DFT results

| Formula | Symmetry | Case | Functional | Oxygen-17 hyperfine interaction tensor eigenvalue closest to zero [MHz] | ¹⁷O A-tensor eigenvalue of intermediate magnitude [MHz] | Largest-magnitude principal value of the ¹⁷O hyperfine tensor [MHz] | A$_{iso}$^core(¹⁷O) [MHz] |
|---|---|---|---|---|---|---|---|
| monoclinic HfO2 | P21/c | Lu on Hf's site next to a vacancy of O, charge 0, spin 1/2, on the O site with 3 Hf at a mean 2.08 Å, about C1 symmetry, nucleus: O with 3 Hf at 2.05 to 2.11 Å, 2.11 Å from the atom with the most spin | HSE06 | -2.06 | -2.52 | -11.9 | 1.44 |
| α-Al$_{2}$O$_{3}$ | #167 | pair made of Hf replacing Al and interstitial O, charge +2, spin 1/2, about C1 symmetry, nucleus: O with 4 Al at 1.87 to 2.03 Å, 3.55 Å from the atom with the most spin | HSE06 | -1.10 | -1.14 | -10.1 | 2.29 |